Computed values

With DFT-r2SCAN, we obtain for an O atom (bonded to 1 In, 1 Ga and 1 Zn at 1.82 to 2.12 Å) in amorphous InGaZnO4 cooled from the melt at 3 K/ps (defect-free quenched configuration #5) (remark: such values missed their lab check; a learned potential made the glass) a ¹⁷O NMR quadrupolar coupling parameter C_Q of 3.77 MHz and an electric-field-gradient (EFG) asymmetry η of 0.19.